With RPBE//rev-vdW-DF2, we obtain for the formation of SiClN(C(CH3)(NCH(CH3)2))(CH(CH3)2)* and Cl* from SiCl2N(C(CH3)(NCH(CH3)2))(CH(CH3)2)* on the CoSi2(110) surface terminated by Co and Si atoms (remark: the saddle has no imaginary mode on a rigid slab) an energy barrier for the surface reaction from the adsorbed initial state of 0.47 eV.
Calculations on a Zn atom (bonded to 4 O; 3.63 Å from the defect) at an O vacancy holding one H (charge -1; as H on metal; the missing O was bonded to 1 In, 1 Ga and 1 Zn; nearest metals Ga at 1.4 Å, In at 1.7 Å, Zn at 2.2 Å, Zn at 3.3 Å and In at 3.5 Å) in non-crystalline InGaZnO4 with HSE06 on r2SCAN geometries (remark: such values missed their lab check; a learned potential made the glass; metals trap two of the electrons, and in HSE06 such forms are almost never as stable as charge +1) yield a ⁶⁷Zn quadrupole coupling C_Q (eQV_zz/h) of -23.7 MHz.
With r2SCAN+rVV10, we obtain for MoOCl4 on θ = 0.5 ML O (threefold hollows, 2×1) on Mo(110) (molecular adsorption, coverage 0.89 nm⁻²) (remark: not checked against measurements; partly dissociated, with a bond stretched by over 18%; at best metastable, as a reacted form is lower in r2SCAN+rVV10) an E_ads (negative for stable adsorption) of -3.41 eV.
With CCSD(T)//ωB97X-D3(BJ), we obtain for the gas-phase dissociative ionization e⁻ + HfHCl → HfH + Cl⁺ + 2 e⁻ (remark: not checked against measurements) a thermodynamic threshold energy at 0 K of 18.02 eV.
Calculations on SiMe3(NEt2) adsorbed on dried amorphous SiO2, with strained, exposed Si and 1.4 free OH per nm² (molecular adsorption, coverage 0.69 nm⁻²) with r2SCAN+rVV10 (remark: one small patch, and a learned potential made the glass; the surface is metastable, as it has a lower form) yield a d_min(N_ads-Si_surf) of 2.00 angstrom, a largest-magnitude change in Si-N bond length on adsorption (signed) of 0.142 angstrom, a largest-magnitude change in C-N bond length on adsorption (signed) of 0.068 angstrom and a largest-magnitude change in Si-C bond length on adsorption (signed) of -0.017 angstrom.
With RPBE on rescaled r2SCAN geometries, we obtain for a free-standing 2.66 nm diameter [110] nanowire of Al (space group Fm-3m) (99 atoms per repeat) (remark: not checked against measurements) an energy per atom relative to the bulk crystal at 0 K of 0.132 eV atom⁻¹ and an energy relative to bulk, normalised to the nominal surface area (T = 0 K) of 0.85 J m⁻².
Calculations on dissociative electron attachment to gas-phase BiH2 yielding H⁻ and BiH with r2SCAN-D4//ωB97X-D3(BJ) (remark: not checked against measurements) yield a thermodynamic threshold energy at 0 K of 1.44 eV.
With DD-RSH-CAM, we obtain for a Mo interstitial defect in fluorite CaF2 (remark: this charge state isn't settled) a shortest Mo–F bond length, q = +6 of 1.88 angstrom, a shortest Mo–F bond length, q = +5 of 1.93 angstrom, a shortest Mo–F bond length, q = +4 of 2.02 angstrom, a shortest Mo–F bond length, q = +3 of 2.09 angstrom, a shortest Mo–F bond length, q = +2 of 2.18 angstrom and a shortest Mo–F bond length, q = +1 of 2.24 angstrom.
With ωB97M-V//ωB97X-D3(BJ), we obtain for gaseous Sn(NEtMe)2 (name: bis(ethylmethylamido)tin) a N 2p weight in the hole orbital created by vertical ionization of 75 %, a H 1s weight in the hole orbital created by vertical ionization of 13 %, a C 2p weight in the hole orbital created by vertical ionization of 6 % and an RMS radius of the vertically ionized orbital of 2.3 angstrom.
Calculations on the reaction H2* → 2 H* on Ru(10-15) precovered with 5.9 C2H5 per nm² (1.35 nm² cell) with RPBE//rev-vdW-DF2 (remark: not checked against measurements; the layer rearranges into a lower form than its reference; it may split as it lands; the search may have missed a lower arrangement of the layer) yield a ΔE_rxn (species adsorbed separately) of -0.88 eV.
Calculations on N incorporated on the O sublattice in α-Al2O3 (charge +2, spin 1/2, about C1 symmetry, nucleus: Al with 5 O at 1.75 to 2.08 Å and 1 N at 2.06 Å, 2.06 Å from the atom with the most spin) with r2SCAN on HSE06 geometries (remark: the isotropic part lacks core polarization) yield a ²⁷Al isotropic hyperfine coupling constant of -10.7 MHz and a ²⁷Al anisotropic hyperfine constant b (A∥ = a + 2b) of 1.59 MHz.
With optB88-vdW//PBE0-D3(BJ), we obtain for the gas-phase reaction Cu(P(CH3)3)(acac) → Cu(acac) + P(CH3)3 (acac: acetylacetonate) (remark: not checked against measurements) a ΔH_r(T = 298 K) of 176.6 kJ/mol.
Calculations on gaseous SiMe2(OiPr) (name: isopropoxodimethylsilicon) with ωB97M-V//ωB97X-D3(BJ) yield a root-mean-square (RMS) radius of the orbital occupied by the extra electron in the geometry-optimized anion of 1.9 angstrom.
Calculations on a surface Ge atom (bonded to Cl, 2 Ge and Si; 2.0 Å below the surface's top heavy atom) of chlorine-passivated Si0.5Ge0.5(100)-2×1 surface (one Cl on each dimer atom) with r2SCAN+rVV10 (remark: one random arrangement of the alloy) yield a Ge-Cl bond distance of 2.16 angstrom, a shortest Ge–Ge bond of 2.44 angstrom, a longest Ge–Ge bond of 2.45 angstrom and a Ge-Si bond distance of 2.47 angstrom.
With rev-vdW-DF2, we obtain for an adlayer of atomic Al on Al-terminated Al3Ti(110) (1.4 nm² cell) (remark: not checked against measurements) an average formation energy per adsorbate with respect to solid Al, 0.7 adsorbates/nm² of 0.03 eV, an average formation energy per adsorbate with respect to solid Al, 2.1 adsorbates/nm² of 0.00 eV, an average formation energy per adsorbate with respect to solid Al, 4.3 adsorbates/nm² of -0.03 eV, an average formation energy per adsorbate with respect to solid Al, 6.4 adsorbates/nm² of -0.02 eV and an average formation energy per adsorbate with respect to solid Al, 17.1 adsorbates/nm² of -0.02 eV.
Calculations on the reaction Zr* + 4 F* + 3 Sn(acac)2(g) → Zr vacancy + ZrF(acac)3(g) + 3 SnF(acac)(g) at a top Zr atom (originally bonded to already come out onto the surface, 6.4 Å from its site, and has 6 F) on fluorinated (-111) facet of m-ZrO2 carrying 18.0 F per square nanometre (restructured surface, 1.33 nm² supercell) with rev-vdW-DF2//r2SCAN+rVV10 (remark: r2SCAN+rVV10 missed its lab check on which materials etch; the surface has many rebuilt forms, and lower ones may exist; the surface is metastable, as it has a lower form) yield an overall reaction energy, normalized per atom removed of 1.32 eV.
Calculations on Se on N's site in wurtzite AlN (space group P63mc) (in its lowest form at each charge) with HSE (remark: not checked against measurements) yield a change in defect formation energy at -1.5% volumetric strain under hydrostatic deformation, charge state +1, Fermi level at the VBM of 313 meV, a change in defect formation energy at +1.5% volumetric strain under hydrostatic deformation, charge state +1, Fermi level at the VBM of -305 meV, a formation enthalpy change of the defect in charge state +1 with -2% equibiaxial strain in the (001) plane, Fermi energy at the valence-band edge of 461 meV, a formation enthalpy change of the defect in charge state +1 with +2% equibiaxial strain in the (001) plane, Fermi energy at the valence-band edge of -439 meV, a formation energy at -1% strain under [100] uniaxial stress relative to the unstrained crystal, charge state +1, energetically most favourable orientation, Fermi level at the valence band maximum of 75 meV and a formation energy at +1% strain under [100] uniaxial stress relative to the unstrained crystal, charge state +1, energetically most favourable orientation, Fermi level at the valence band maximum of -78 meV.
With RPBE//rev-vdW-DF2, we obtain for the reaction Al(C2H5)3Cl* + RuCl3* → Al(C2H5)2Cl* + Ru(C2H5)Cl3* on the Al-terminated RuAl(100) surface (remark: this method puts whole depositions too far uphill; a pose with a barely broken bond is lower; a bond is so stretched that an adsorbate may be little more than its pieces) a ΔE_rxn (species adsorbed separately) of -0.42 eV.
With rev-vdW-DF2, we obtain for the surface reaction Al(C2H5)2(CH3O)_ads → Al(C2H5)2_ads + CH3O_ads on Al3Ta(110), Al termination a d(Al–O) at the transition state for the bond being cleaved of 2.61 angstrom, a ν‡ (magnitude of the imaginary frequency, fixed slab) of 39 cm-1, a Q_ads^TS (Bader, net) of -1.02 e and a ZPE(TS) − ZPE(reactant state) of -0.03 eV.
With PBEsol + spin-orbit coupling + Boltzmann transport, we obtain for fcc Ir(331) with a flat, clean surface (primitive surface cell) (remark: the same calculation in r2SCAN missed its lab check) a drift-momentum loss fraction 1 − p on electron scattering (specular = 0) of 0.778, a one surface's contribution to (ρ − ρ_0)d in a thick film, averaged over all current directions of 5.51 μΩ cm nm, an excess resistivity × film thickness per surface, thick-film limit, for current flow along [1-10] of 3.42 μΩ cm nm, an excess resistivity × film thickness per surface, thick-film limit, for current flow along [11-6] of 7.60 μΩ cm nm, a 1 - p, unrelaxed (0 for a specular surface) of 0.719 and a surface-scattering contribution to the resistivity–thickness product per surface, thick-film limit, for fully diffuse scattering (p = 0) of 7.08 μΩ cm nm.
Calculations on Sb on Sc's site in cubic Sc2O3 (space group Ia-3) (on the 8a site with 6 O neighbours at a mean 2.12 Å) with DD-RSH-CAM (remark: the host's gap may be too wide) yield a (2+/0) defect level above the top of the valence band of 4.47 eV and a (2+/0) defect level below the bottom of the conduction band of 2.81 eV.
Calculations on the reaction BuSH → SBu* + H* (by S-H scission; BuSH = butanethiol) on Ge(100)-(2×1), with one H on each dimer atom (1.28 nm² cell) with rev-vdW-DF2//r2SCAN+rVV10 (remark: r2SCAN+rVV10 missed its lab check on barriers) yield an E_a from the adsorbed state of 1.15 eV and a transition-state energy relative to the separated reactants of 0.79 eV.
Calculations on the reaction NH2* + toluidine → C7H8N* + NH3 (toluidine = p-toluidine) on amorphous Si3N4 with 4.3 NH2 and 4.3 NH per 100 Å² of surface (1.16 nm² of surface per supercell) with rev-vdW-DF2//r2SCAN+rVV10 (remark: r2SCAN+rVV10 missed its lab check on barriers; crowded by its periodic images; its edge-sharing tetrahedra may be unusually reactive; one patch of a glass that a learned potential made; the slab has a lower form) yield an E_a from the adsorbed state of 1.70 eV and a transition-state energy relative to the separated reactants of 0.87 eV.
Calculations on the reaction H* + H* → H2(g) (recombinative desorption) at two bonded surface atoms (Ga-H and N-H) on otherwise clean Al0.25Ga0.75N(10-10) (1.29 nm² cell) with HSE06-D3(BJ)//r2SCAN+rVV10 (remark: r2SCAN+rVV10 missed its lab check on barriers; one random arrangement of the alloy) yield an activation energy of 2.54 eV and a barrier for the back reaction of the adsorbed products of 0.68 eV.